a-SiO$_2$ surface with an areal OH density of 4.1 × 10¹⁴ cm⁻², reaction O-H* + SiH3(NiPr2) → O-SiH2(NiPr2)* + H2 (first ligand exchange), periodic cell with a 1.45 nm² cross section | r2SCAN+rVV10 (remark: one patch of a glass that a learned potential made) | length of the newly formed Si–O bond in the product 1.67 Å